Simulation summary

| Crystal | Space group | System | Theory | Theoretical direct band gap [eV] |
|---|---|---|---|---|
| Te3MoO12 | R-3 | +1% biaxial strain in the (0001) plane, other dimensions held | optB88-vdW | 1.218 |